Computed values

Formula & Case & Functional & Remark & ΔE$_B$(O 1s, initial state) with respect to the pristine-film O average [eV] & O 1s BE shift (initial state only, same atom, defective minus pristine) [eV] \\
\hline
amorphous multicomponent oxide with In, Ga and Zn cations in a mole ratio of 2:1:2 & O atom (bonded to 2 Ga and 2 Zn; 2.99 Å from the defect) at interstitial H (charge +1; as a hydroxyl; nearest metals Ga at 2.3 Å, Ga at 2.3 Å, Zn at 2.7 Å, In at 2.8 Å and Zn at 3.0 Å) & r²SCAN & not checked against measurements; a learned potential made the glass; without the cell's charged background, about 0.2 eV higher per unit of positive charge; with the core hole its sign may differ & -0.07 & 0.13 \\
amorphous In-Ga-O with In:Ga = 1:2 & O atom (bonded to 3 In and 1 Ga; 2.83 Å from the defect) at interstitial H (charge +1; as a hydroxyl; nearest metals Ga at 2.4 Å, In at 2.5 Å, Ga at 2.6 Å, In at 2.7 Å and Ga at 2.8 Å) & r²SCAN & not checked against measurements; a learned potential made the glass; without the cell's charged background, about 0.2 eV higher per unit of positive charge; with the core hole its sign may differ & 0.44 & 0.13 \\
amorphous multicomponent oxide with In, Ga and Zn cations in a mole ratio of 5:1:3 & O atom (bonded to 1 In and 2 Ga; 2.63 Å from the defect) at interstitial H (charge -1; as H on metal; nearest metals Zn at 1.7 Å, Ga at 1.7 Å, Zn at 2.8 Å, Zn at 2.9 Å and Ga at 3.1 Å) & r²SCAN & not checked against measurements; a learned potential made the glass; usually not the lowest form at this charge; includes a lasting rearrangement of the glass; without the cell's charged background, about 0.2 eV higher per unit of positive charge; with the core hole its sign may differ & 0.02 & -0.35 \\
InGaZnO$_4$ (amorphous, low density, 5.24 g/cm³) & O atom (bonded to 1 In, 1 Ga and 1 Zn; 2.98 Å from the defect) at interstitial H (charge +1; as a hydroxyl; nearest metals Ga at 2.4 Å, In at 2.6 Å, Zn at 3.2 Å, Zn at 3.4 Å and Ga at 3.8 Å) & r²SCAN & not checked against measurements; a learned potential made the glass; the structure isn't a minimum in HSE06; without the cell's charged background, about 0.2 eV higher per unit of positive charge; with the core hole its sign may differ & 0.29 & 0.29 \\
amorphous multicomponent oxide with In, Ga and Zn cations in a mole ratio of 2:1:1 & O atom (bonded to 4 In; 2.90 Å from the defect) at an O vacancy holding one H (charge +1; as H on metal; the missing O was bonded to 2 In and 2 Zn; nearest metals Zn at 2.0 Å, In at 2.2 Å, In at 2.2 Å, Zn at 2.5 Å and Zn at 3.5 Å) & r²SCAN & not checked against measurements; a learned potential made the glass; without the cell's charged background, about 0.2 eV higher per unit of positive charge; with the core hole its sign may differ & 0.18 & 0.20 \\
amorphous multicomponent oxide with In, Ga and Zn cations in a mole ratio of 5:1:6 & O atom (bonded to 4 In; 2.71 Å from the defect) at an O vacancy holding one H (charge +1; as H on metal; the missing O was bonded to 3 In; nearest metals In at 2.1 Å, In at 2.3 Å, In at 2.6 Å, In at 2.9 Å and In at 3.3 Å) & r²SCAN & not checked against measurements; a learned potential made the glass; without the cell's charged background, about 0.2 eV higher per unit of positive charge; with the core hole its sign may differ & 0.37 & 0.36 \\
non-crystalline Ga$_2$O$_3$ & O atom (bonded to 3 Ga; 3.40 Å from the defect) at interstitial H (charge -1; as H on metal; nearest metals Ga at 1.5 Å, Ga at 2.9 Å, Ga at 2.9 Å, Ga at 3.0 Å and Ga at 3.3 Å) & r²SCAN & not checked against measurements; a learned potential made the glass; usually not the lowest form at this charge; without the cell's charged background, about 0.2 eV higher per unit of positive charge; with the core hole its sign may differ & -0.31 & -0.30 \\
amorphous multicomponent oxide with In, Ga and Zn cations in a mole ratio of 1:3:2 & O atom (bonded to 1 Ga and 3 Zn; 2.98 Å from the defect) at an O vacancy holding two H (charge +2; as one H on metal and a hydroxyl; the missing O was bonded to 1 In, 1 Ga and 2 Zn; nearest metals Ga at 1.7 Å, Zn at 2.1 Å, Zn at 2.3 Å, In at 2.8 Å and Ga at 3.5 Å) & r²SCAN & not checked against measurements; a learned potential made the glass; without the cell's charged background, about 0.2 eV higher per unit of positive charge; with the core hole its sign may differ & 0.65 & 0.07 \\
amorphous multicomponent oxide with In, Ga and Zn cations in a mole ratio of 1:4:1 & O atom (bonded to 2 In and 1 Ga; 3.84 Å from the defect) at interstitial H (charge -1; as a hydroxyl; nearest metals Ga at 2.4 Å, Ga at 2.4 Å, Ga at 2.5 Å, In at 2.7 Å and In at 2.9 Å) & r²SCAN & not checked against measurements; a learned potential made the glass; metals trap two of the electrons, and in HSE06 such forms are almost never as stable as charge +1; includes a lasting rearrangement of the glass; without the cell's charged background, about 0.2 eV higher per unit of positive charge; with the core hole its sign may differ & -0.20 & -0.07 \\
amorphous multicomponent oxide with In, Ga and Zn cations in a mole ratio of 1:3:6 & O atom (bonded to 1 Ga and 2 Zn; 3.24 Å from the defect) at an O vacancy (charge +2; the missing O was bonded to 1 In, 2 Ga and 1 Zn; nearest metals Zn at 2.3 Å, In at 2.6 Å, Ga at 2.8 Å, Ga at 2.9 Å and Ga at 3.1 Å) & r²SCAN & not checked against measurements; a learned potential made the glass; without the cell's charged background, about 0.2 eV higher per unit of positive charge; with the core hole its sign may differ & 0.18 & 0.19 \\
amorphous In-Ga-Zn oxide (In:Ga:Zn = 3:1:1) & O atom (bonded to 1 In, 1 Ga and 1 Zn; 2.00 Å from the defect) at interstitial H (charge -1; as a hydroxyl; nearest metals Ga at 2.4 Å, Zn at 2.7 Å, Ga at 2.8 Å, Zn at 2.8 Å and Zn at 3.0 Å) & r²SCAN & not checked against measurements; a learned potential made the glass; it may ionize in a larger cell; metals trap two of the electrons, and in HSE06 such forms are almost never as stable as charge +1; includes a lasting rearrangement of the glass; without the cell's charged background, about 0.2 eV higher per unit of positive charge; with the core hole its sign may differ & -0.27 & 0.23 \\
amorphous In-Zn-O with In:Zn = 1:2 & O atom (bonded to 1 In and 3 Zn; 3.18 Å from the defect) at an O vacancy holding one H (charge +1; as H on metal; the missing O was bonded to 1 In and 3 Zn; nearest metals Zn at 1.6 Å, Zn at 2.3 Å, In at 2.3 Å, Zn at 2.9 Å and Zn at 3.6 Å) & r²SCAN & not checked against measurements; a learned potential made the glass; includes a lasting rearrangement of the glass; without the cell's charged background, about 0.2 eV higher per unit of positive charge; with the core hole its sign may differ & -0.56 & -0.18 \\
amorphous In-Ga-O with In:Ga = 1:1 & O atom (bonded to 2 In and 1 Ga; 3.29 Å from the defect) at interstitial H (charge -1; as a hydroxyl; nearest metals Ga at 2.5 Å, In at 2.6 Å, In at 2.8 Å, In at 2.9 Å and In at 3.0 Å) & r²SCAN & not checked against measurements; a learned potential made the glass; metals trap two of the electrons, and in HSE06 such forms are almost never as stable as charge +1; includes a lasting rearrangement of the glass; without the cell's charged background, about 0.2 eV higher per unit of positive charge; with the core hole its sign may differ & -0.81 & 0.00 \\
amorphous multicomponent oxide with In, Ga and Zn cations in a mole ratio of 4:2:3 & O atom (bonded to 3 In and 1 Zn; 3.83 Å from the defect) at interstitial H (charge -1; as H on metal; nearest metals Zn at 1.6 Å, In at 2.1 Å, In at 2.9 Å, In at 3.0 Å and In at 3.1 Å) & r²SCAN & not checked against measurements; a learned potential made the glass; usually not the lowest form at this charge; without the cell's charged background, about 0.2 eV higher per unit of positive charge; with the core hole its sign may differ & 0.29 & 0.03 \\
amorphous Ga-Zn-O with Ga:Zn = 2:1 & O atom (bonded to 3 Ga; 3.75 Å from the defect) at interstitial H (charge +1; as a hydroxyl; nearest metals Ga at 2.4 Å, Zn at 2.5 Å, Zn at 2.5 Å, Ga at 2.7 Å and Ga at 2.8 Å) & r²SCAN & not checked against measurements; a learned potential made the glass; without the cell's charged background, about 0.2 eV higher per unit of positive charge; with the core hole its sign may differ & 0.87 & 0.24 \\
amorphous In-Ga-Zn oxide (In:Ga:Zn = 1:2:1) & O atom (bonded to 2 In and 1 Zn; 2.93 Å from the defect) at an O vacancy holding one H (charge +1; as H on metal; the missing O was bonded to 1 Ga and 3 Zn; nearest metals Zn at 1.7 Å, Zn at 1.9 Å, Zn at 2.1 Å, Ga at 2.7 Å and In at 3.5 Å) & r²SCAN & not checked against measurements; a learned potential made the glass; without the cell's charged background, about 0.2 eV higher per unit of positive charge; with the core hole its sign may differ & 0.22 & 0.27 \\
amorphous In-Ga-Zn oxide (In:Ga:Zn = 10:1:1) & O atom (bonded to 3 In and 1 Ga; 3.71 Å from the defect) at an O vacancy holding two H (charge 0; as two H on metals; the missing O was bonded to 3 In; nearest metals In at 1.7 Å, In at 2.3 Å, In at 2.3 Å, In at 3.1 Å and In at 3.6 Å) & r²SCAN & not checked against measurements; a learned potential made the glass; with the core hole its sign may differ & 0.41 & 0.01 \\
amorphous In-Ga-Zn oxide (In:Ga:Zn = 1:1:4) & O atom (bonded to 1 In, 1 Ga and 2 Zn; 3.41 Å from the defect) at an O vacancy holding one H (charge +1; as H on metal; the missing O was bonded to 1 In, 1 Ga and 1 Zn; nearest metals In at 1.8 Å, Zn at 2.5 Å, Ga at 2.6 Å, In at 3.2 Å and Zn at 3.4 Å) & r²SCAN & not checked against measurements; a learned potential made the glass; without the cell's charged background, about 0.2 eV higher per unit of positive charge; with the core hole its sign may differ & 0.24 & 0.16 \\
amorphous Ga-Zn-O with Ga:Zn = 5:1 & O atom (bonded to 3 Ga; 2.31 Å from the defect) at interstitial H (charge +1; as a hydroxyl; nearest metals Ga at 2.3 Å, Ga at 2.4 Å, Ga at 2.5 Å, Ga at 2.5 Å and Ga at 3.1 Å) & r²SCAN & not checked against measurements; a learned potential made the glass; without the cell's charged background, about 0.2 eV higher per unit of positive charge; with the core hole its sign may differ & 0.39 & 0.51 \\
amorphous In-Ga-O with In:Ga = 3:1 & O atom (bonded to 4 In; 3.39 Å from the defect) at an O vacancy (charge 0; the missing O was bonded to 3 In and 1 Ga; nearest metals In at 1.9 Å, In at 2.2 Å, In at 2.5 Å, Ga at 3.1 Å and Ga at 3.5 Å) & r²SCAN & not checked against measurements; a learned potential made the glass; it may ionize in a larger cell; includes a lasting rearrangement of the glass; with the core hole its sign may differ & -0.28 & -0.08 \\
amorphous In-Zn-O with In:Zn = 1:1 & O atom (bonded to 2 In and 2 Zn; 2.94 Å from the defect) at interstitial H (charge -1; as a hydroxyl; nearest metals Zn at 2.4 Å, Zn at 2.4 Å, Zn at 2.5 Å, In at 2.7 Å and In at 3.0 Å) & r²SCAN & not checked against measurements; a learned potential made the glass; it may ionize in a larger cell; metals trap two of the electrons, and in HSE06 such forms are almost never as stable as charge +1; without the cell's charged background, about 0.2 eV higher per unit of positive charge; with the core hole its sign may differ & -0.27 & -0.09 \\
amorphous In-Zn-O with In:Zn = 1:5 & O atom (bonded to 4 Zn; 3.31 Å from the defect) at interstitial H (charge +1; as a hydroxyl; nearest metals Zn at 2.4 Å, Zn at 2.5 Å, Zn at 2.6 Å, Zn at 2.6 Å and Zn at 2.7 Å) & r²SCAN & not checked against measurements; a learned potential made the glass; includes a lasting rearrangement of the glass; without the cell's charged background, about 0.2 eV higher per unit of positive charge; with the core hole its sign may differ & -0.49 & -0.17 \\
amorphous multicomponent oxide with In, Ga and Zn cations in a mole ratio of 2:1:3 & O atom (bonded to 2 In and 1 Ga; to 3 In and 1 Ga without the defect; 3.45 Å from the defect) at an O vacancy holding one H (charge +1; as H on metal; the missing O was bonded to 1 In and 2 Zn; nearest metals Zn at 2.0 Å, Zn at 2.2 Å, In at 2.5 Å, Zn at 3.0 Å and In at 3.1 Å) & r²SCAN & not checked against measurements; a learned potential made the glass; without the cell's charged background, about 0.2 eV higher per unit of positive charge; with the core hole its sign may differ & 0.36 & -0.12 \\
amorphous multicomponent oxide with In, Ga and Zn cations in a mole ratio of 3:1:2 & O atom (bonded to 3 In; 3.17 Å from the defect) at an O vacancy holding one H (charge +1; as H on metal; the missing O was bonded to 2 In and 1 Ga; nearest metals In at 2.0 Å, In at 2.4 Å, Ga at 2.4 Å, Ga at 3.2 Å and Zn at 3.5 Å) & r²SCAN & not checked against measurements; a learned potential made the glass; without the cell's charged background, about 0.2 eV higher per unit of positive charge; with the core hole its sign may differ & -0.32 & 0.14 \\
amorphous multicomponent oxide with In, Ga and Zn cations in a mole ratio of 4:1:1 & O atom (bonded to 3 In and 1 Zn; 2.64 Å from the defect) at an O vacancy holding one H (charge +1; as H on metal; the missing O was bonded to 3 In and 1 Zn; nearest metals Zn at 1.9 Å, In at 2.1 Å, In at 2.2 Å, In at 2.4 Å and In at 3.6 Å) & r²SCAN & not checked against measurements; a learned potential made the glass; without the cell's charged background, about 0.2 eV higher per unit of positive charge; with the core hole its sign may differ & 0.11 & 0.30 \\
amorphous multicomponent oxide with In, Ga and Zn cations in a mole ratio of 3:2:1 & O atom (bonded to 2 In and 1 Ga; 3.32 Å from the defect) at an O vacancy holding one H (charge -1; as H on metal; the missing O was bonded to 3 In and 1 Ga; nearest metals Ga at 2.0 Å, In at 2.3 Å, In at 2.3 Å, In at 2.8 Å and Zn at 3.5 Å) & r²SCAN & not checked against measurements; a learned potential made the glass; it may ionize in a larger cell; metals trap two of the electrons, and in HSE06 such forms are almost never as stable as charge +1; includes a lasting rearrangement of the glass; without the cell's charged background, about 0.2 eV higher per unit of positive charge; with the core hole its sign may differ & -0.20 & 0.14 \\
amorphous In-Ga-O with In:Ga = 1:5 & O atom (bonded to 2 Ga; to 3 Ga without the defect; 1.61 Å from the defect) at interstitial H (charge -1; as a hydroxyl; nearest metals Ga at 2.4 Å, Ga at 2.4 Å, In at 2.5 Å, In at 2.6 Å and Ga at 3.0 Å) & r²SCAN & not checked against measurements; a learned potential made the glass; metals trap two of the electrons, and in HSE06 such forms are almost never as stable as charge +1; without the cell's charged background, about 0.2 eV higher per unit of positive charge; with the core hole its sign may differ & -0.43 & -1.18 \\